Calculated properties

Formula & Space group & System & Method & Resistivity at 300 K [μΩ cm] & measured \\
\hline
Y4LaAl5 & P4/mmm & - & DFT (PBEsol) & 37.6 & - \\
Al$_{2}$LaZn$_{2}$ & I4/mmm, #139 & - & r2SCAN meta-GGA & 13.8 & - \\
hcp Al & P6$_{3}$/mmc, #194 & - & r2SCAN meta-GGA & 2.4 & Al (Fm-3m): resistivity 2.8 μΩ cm (bulk) \\
IrPd & P4/mmm & - & r2SCAN meta-GGA & 8.8 & - \\
BaAgCuZn & R3m & - & DFT (PBEsol) & 23.4 & - \\
Ti2V2W3 & R-3m & - & r2SCAN meta-GGA & 34.4 & - \\
AlC$_{2}$InZr$_{4}$ & P$\bar{6}$m2, #187 & - & DFT (PBEsol) & 17.3 & - \\
Nb$_{3}$V & Fm$\bar{3}$m, #225 & - & r2SCAN meta-GGA & 29.1 & - \\
CdPd & P4/mmm, #123 & - & r2SCAN meta-GGA & 3.3 & - \\
MgAg6Al & P-6m2 & - & DFT (PBEsol) & 5.9 & - \\
CuGeZr & I4/mmm, #139 & using the CuTiGe cell parameters & r2SCAN meta-GGA & 9.5 & - \\
Cu$_{3}$TiZn$_{4}$ & P4/mmm, #123 & - & DFT (PBEsol) & 22.5 & - \\
TiWAlC & P-3m1 & - & r2SCAN meta-GGA & 20.7 & - \\
RuIrNi2Si8 & P4/mmm & - & r2SCAN meta-GGA & 21.9 & - \\
GaIr$_{2}$SiSr$_{2}$ & P4mm, #99 & - & DFT (PBEsol) & 28.6 & - \\
HfN$_{4}$Ti$_{2}$Zr & P3m1, #156 & using the HfTi$_{2}$MoN$_{4}$ cell parameters & r2SCAN meta-GGA & 22.9 & - \\
AlAu & P$\bar{6}$m2, #187 & (3,3) superlattice & DFT (PBEsol) & 10.1 & AlAu (phase not stated): resistivity 12.4 μΩ cm \\
La2AlSi2 & Immm & - & r2SCAN meta-GGA & 58.2 & - \\
Sc3IrRh2Ga3 & P-62m & - & r2SCAN meta-GGA & 37.3 & - \\
AlCY & Cmcm, #63 & - & DFT (PBEsol) & 20.4 & - \\
CuPd$_{2}$Ti & I4/mmm, #139 & - & r2SCAN meta-GGA & 11.7 & - \\
TaW3Si8 & Pmmm & - & r2SCAN meta-GGA & 21.7 & - \\
Ir$_{5}$Ru & P4/mmm, #123 & - & DFT (PBEsol) & 5.8 & - \\
Hf$_{3}$Mo$_{2}$Pd & P4/mmm, #123 & using the Nb$_{3}$Mo$_{2}$Pd cell parameters & DFT (PBEsol) & 20.0 & - \\